Computed values

Task: estimate the HSE06 (relaxed in HSE06) + transition-state theory with r2SCAN prefactors result for H interstitial in amorphous Ga2O3 (S3 (180-atom structural model)) (remark: a learned potential made the glass; the activation energy is too high, to judge by measurements).
Answer: activation energy of the defect's diffusivity (charge +1, 100 to 400 °C) 0.88 eV and log10 of the diffusivity's Arrhenius prefactor in cm²/s (charge +1, 100 to 400 °C) -2.4

Q: What does PBEsol give for Al3Sc (space group Pm-3m) (Cu3Au-type (L1_2) structure, compressive loading along [111], other stress components fully relaxed) (remark: past the first instability in r2SCAN)?
A: The true compressive stress (at 14% compressive strain) is 34.0 GPa, the true compressive stress (at 16% compressive strain) is 37.6 GPa, the true compressive stress (at 18% compressive strain) is 40.7 GPa, the true compressive stress (at 19% compressive strain) is 41.8 GPa, the true compressive stress (at 20% compressive strain) is 40.9 GPa and the true compressive stress (at 22% compressive strain) is 35.1 GPa.

Q: What does RPBE//rev-vdW-DF2 give for the reaction Rh(EtCp)(chd)* → Rh(cyclo[C(CHCH3)CHCHCHCH])(chd)* + H* on Rh(211) precovered with 7.9 NH per nm² (1.78 nm² cell, chd: 1,3-cyclohexadiene) (remark: it binds differently on the clean surface)?
A: The energy of the transition state less that on the clean surface, both relative to the gas is 1.38 eV.

Q: What does r2SCAN+rVV10 give for the etch step (*O)2SiCl2 + Cl2(g) → (*O)SiCl3 + *OCl (Cl2 breaking the Si-O back bond; once the site has reacted with 1 HCl) on Cl/α-cristobalite SiO2(101) at a coverage of 4.9 nm⁻² (supercell cross-section 1.63 nm²) (remark: this method missed its lab check on barriers; a lower path may exist)?
A: The activation barrier (from the adsorbed state) is 2.65 eV, the transition-state energy (relative to the separated reactants) is 2.37 eV, the reverse barrier is 1.15 eV and the overall barrier (largest rise from any state to a later one) is 2.65 eV.

Q: What does RPBE on rescaled r2SCAN geometries give for a free-standing 1.28 nm diameter [110] nanowire of HfN (space group Fm-3m) (36 atoms per repeat, as Hf18N18, 300 K, current along the wire) (remark: not checked against measurements; another spin state competes)?
A: The ballistic conductance is 3.78 G₀, the ballistic conductance per cross-sectional area is 0.222 ×10¹⁵ S/m², the ratio to the bulk's ballistic conductance per area is 0.196, the ratio to the bulk's conductivity (at the same constant relaxation time) is 0.0577 and the share of the ballistic conductance in the majority spin channel is 59 %.

Q: What does PBEsol ΔSCF on r2SCAN+rVV10 geometries give for a C atom (bonded to O and Mo, and to N of the surface; C-O 1.33 Å, C-Mo 2.22 Å, C-surface N 1.35 Å) of intact adsorbed Mo(CO)6 on bare AlN(10-10) (coverage 1.08 per nm²) (remark: not checked against measurements; a bond of the surface opens; less sure, as electrons probably drifted into a level that the hole pulls down)?
A: The core-level C 1s binding-energy shift (relative to C bonded to O and Mo in gaseous hexacarbonylmolybdenum) is -2.46 eV.

Q: What does DD-RSH-CAM give for a Ge atom occupying a P lattice site in ordered In0.5Al0.5P (space group P-4m2) (remark: this method missed its lab check on levels)?
A: The zero phonon line (electron capture at charge 0) is 1.61 eV, the relaxation energy (electron capture at charge 0) is 0.30 eV, the mean phonon energy (electron capture at charge 0) is 29 meV, the lower bound on the Huang Rhys factor (electron capture at charge 0) is 10.4, the classical barrier to nonradiative capture (electron capture at charge 0) is 1.40 eV and the emission peak if radiative (electron capture at charge 0) is 1.30 eV.

Q: What does HSE06 ΔSCF on r2SCAN+rVV10 geometries give for a surface O atom (bonded to Ti, and to Al of the adsorbate; accepting an H bond from O; 0.1 Å below the adsorbate-free surface's top heavy atom) beside the adsorbed product of the step O-H* + AlMe3 → O-AlMe2* + CH4 on hydroxylated anatase TiO2(001) at a terminal OH coverage of 4.7 nm⁻² (adsorbed at an areal density of 0.78/nm²) (remark: its lab check passed, but had no case like this; the real surface's full reconstruction is left out; the product may have lower forms)?
A: The core-level O 1s binding energy (from the vacuum level of the adsorbate-free surface, calibrated to one measured line) is 535.60 eV and the core-level O 1s binding-energy shift (relative to the substrate's own line) is -0.15 eV.

Task: estimate the B3LYP-D4/C-PCM result for the second transition state in the aqueous cleavage of the Si-O bond of SiF3-OSn(OH)3 (a cluster model of a silicate of Sn) by acid hydrolysis with H3O⁺ (3 further explicit waters, etchant at 1 mol/L, associative path; at this point: 2 H transfers) (remark: a structure keeps a stray imaginary mode).
Answer: Si-O distance (bond to the leaving group) 1.684 Å and magnitude of the imaginary frequency 620 cm-1

Task: estimate the r2SCAN+rVV10 result for the band of the O-H stretch of OH bonded to two Al (the higher in wavenumber of 2 such; 3 modes per cell) at the reacting site before the step O-H* + SiPh(OMe)3 → O-SiPh(OMe)2* + MeOH on hydroxylated α-Al2O3(0001) (15.3 bridging OH/nm²) (supercell cross-section 1.4 nm²).
Answer: mean length of the stretching bonds 0.957 Å and Cartesian force constant between the bond's two atoms (along the bond) 51.1 eV/Å²

Task: estimate the DD-PBE0 on HSE06 geometries result for a Si atom occupying a Hf lattice site next to a W atom occupying a Hf lattice site in baddeleyite-type HfO2 (charge -1, spin 1/2, about C1 symmetry, nucleus: O with 1 Si at 1.67 Å and 2 Hf at 2.11 to 2.19 Å, 4.89 Å from the atom with the most spin) (remark: may be spin-contaminated).
Answer: isotropic ¹⁷O hyperfine coupling a 62.4 MHz, axial ¹⁷O hyperfine coupling b (A∥ = a + 2b) 8.51 MHz, quadrupole coupling eQVzz/h of ¹⁷O -3.34 MHz and net spin on the atom (in its Voronoi cell) -0.052 electrons

Task: estimate the r²SCAN result for a Cr atom occupying a La lattice site in A-type La2O3 (spin state with total moment 2 μB for defect charge +1 and 3 μB for defect charge 0) (remark: such barriers missed their lab check, and real ones can be far lower).
Answer: Marcus capture barrier (electron capture at charge +1) 0.02 eV

Q: What does HSE06 on r2SCAN geometries give for a Zn atom (bonded to 4 O; 3.27 Å from the defect) at an O vacancy with one H 4.1 Å away (charge -1; as H on metal; the missing O was bonded to 1 In and 3 Zn; the metals nearest to the vacant site are In at 1.4 Å, Zn at 1.8 Å, Zn at 2.1 Å, Zn at 2.7 Å and Zn at 3.3 Å) in amorphous In-Zn-O with In:Zn = 1:3 (remark: such values missed their lab check; a learned potential made the glass; it may ionize in a larger cell; metals trap two of the electrons, and in HSE06 such forms are almost never as stable as charge +1)?
A: The quadrupole coupling C_Q of ⁶⁷Zn is 20.1 MHz.

Q: What does r2SCAN+rVV10 give for a Se vacancy with added 2 F near the interface of amorphous Al2O3 on monolayer WSe2 (1.6 Å into the monolayer WSe2 from interface 1) (remark: one site in one model; includes a wider rearrangement of the stack; the same calculation in HSE06 missed its lab check)?
A: The transition level above valence band of monolayer WSe2 (0/-1) is 0.93 eV.

Q: What does PBE0-D3(BJ)/SMD//B3LYP-D4 give for Sn–O bond cleavage in the tin silicate cluster model Sn(OH)3–OSi(OH)3 by aqueous H2O2 with the reagent's O–O bond left intact (1 M etchant, 3 more waters treated explicitly, bond from the metal to the incoming group forms first) (remark: this method missed its lab check; includes the metal's uptake of water; the metal may hold too few waters; forms with a further bridge, which can be much lower, were left out)?
A: The Gibbs energy of the product complex relative to the separated reactants (25 °C) is -14.0 kJ/mol.

Q: What does r²SCAN give for an O atom (bonded to 4 In; 2.74 Å from the defect) at an O vacancy (charge +2; the missing O was bonded to 3 In; nearest metals In at 2.5 Å, In at 2.6 Å, In at 2.9 Å, Ga at 3.1 Å and In at 3.2 Å) in amorphous In-Ga-O with In:Ga = 3:1 (remark: such values missed their lab check; a learned potential made the glass; includes a lasting rearrangement of the glass)?
A: The quadrupole coupling C_Q of ¹⁷O is -3.17 MHz and the field-gradient asymmetry η is 0.70.